{"compound": "PdAuSi", "space_group": "P-62m", "system": "face: (0 0 1)", "method": "a learned potential, on slabs that it relaxed and DFT didn't", "⟨γ⟩_Wulff (MLIP-relaxed slabs, not DFT-relaxed) [J m-2]": 1.13, "area fraction of the dominant facet family in the Wulff shape (MLIP-relaxed slabs, no DFT relaxation) [%]": 63, "Wulff shape flatness (MLIP-relaxed slabs, no DFT relaxation)": 1.08, "Wulff shape elongation (MLIP-relaxed slabs, no DFT relaxation)": 1, "Wulff particle sphericity Ψ (surface slabs relaxed by a machine-learning force field, not DFT)": 0.95, "Wulff area fraction of {001} from slabs relaxed with a machine-learned potential and not with DFT [%]": 0.00}
{"compound": "Ba2Pt", "space_group": "P-3m1", "system": "face: (0 0 1)", "method": "a learned potential, on slabs that it relaxed and DFT didn't", "⟨γ⟩_Wulff (MLIP-relaxed slabs, not DFT-relaxed) [J m-2]": 0.39, "area fraction of the dominant facet family in the Wulff shape (MLIP-relaxed slabs, no DFT relaxation) [%]": 41, "Wulff shape flatness (MLIP-relaxed slabs, no DFT relaxation)": 2.09, "Wulff shape elongation (MLIP-relaxed slabs, no DFT relaxation)": 1, "Wulff particle sphericity Ψ (surface slabs relaxed by a machine-learning force field, not DFT)": 0.83, "Wulff area fraction of {001} from slabs relaxed with a machine-learned potential and not with DFT [%]": 41}
{"compound": "Fe2Te", "space_group": "P6_3/mcm", "method": "a learned potential, on slabs that it relaxed and DFT didn't", "⟨γ⟩_Wulff (MLIP-relaxed slabs, not DFT-relaxed) [J m-2]": 0.65, "area fraction of the dominant facet family in the Wulff shape (MLIP-relaxed slabs, no DFT relaxation) [%]": 72, "Wulff shape flatness (MLIP-relaxed slabs, no DFT relaxation)": 1, "Wulff shape elongation (MLIP-relaxed slabs, no DFT relaxation)": 1.94, "Wulff particle sphericity Ψ (surface slabs relaxed by a machine-learning force field, not DFT)": 0.86}
{"compound": "NaLaTi2Bi2O2", "space_group": "P4/nmm", "method": "a learned potential, on slabs that it relaxed and DFT didn't", "⟨γ⟩_Wulff (MLIP-relaxed slabs, not DFT-relaxed) [J m-2]": 0.56, "area fraction of the dominant facet family in the Wulff shape (MLIP-relaxed slabs, no DFT relaxation) [%]": 60, "Wulff shape flatness (MLIP-relaxed slabs, no DFT relaxation)": 3.46, "Wulff shape elongation (MLIP-relaxed slabs, no DFT relaxation)": 1, "Wulff particle sphericity Ψ (surface slabs relaxed by a machine-learning force field, not DFT)": 0.72}